Calculations on a (1 0 0)-oriented orthorhombic lanthanum gallate surface (8.3 Å thin film) with PBEsol yield a conduction band minimum below the vacuum level of 3.4 eV.

With SCAN, we obtain for neutral Se(S) (site 3 of 5) in a sheet of TiSn3S7Se (supercell of 36 atoms) a conduction band minimum below the vacuum level of 6.0 eV.

With PBEsol, we obtain for a (11-20)-oriented trigonal MgHgZn2S4 surface (P3m1) (5.9 Å thin film) a conduction band minimum below the vacuum level of 3.9 eV.

Calculations on a (0 0 1)-oriented pseudobrookite-type magnesium dititanate surface (5.0 Å thin film) with WC yield a conduction band minimum below the vacuum level of 3.1 eV.

Calculations on a sheet of H2CdO2 with PBEsol yield a conduction band minimum below the vacuum level of 2.1 eV.

Calculations on a (0 1 0)-oriented monoclinic SnSi2N4 surface (P2_1/m) (6.1 Å thin film) with r2SCAN yield a conduction band minimum below the vacuum level of 5.1 eV.

With PBE+D3(BJ), we obtain for a sheet of rhombohedral BiAsSe2Te (R3m) (3-layer) (remark: doubtful) a conduction band minimum below the vacuum level of 5.0 eV.

With PBE+D3(BJ), we obtain for a sheet of 4H-tin disulfide (3-layer) (remark: doubtful) a conduction band minimum below the vacuum level of 5.3 eV. As measured, SnS2 (P-3m1) has an electron affinity of 4.24 eV.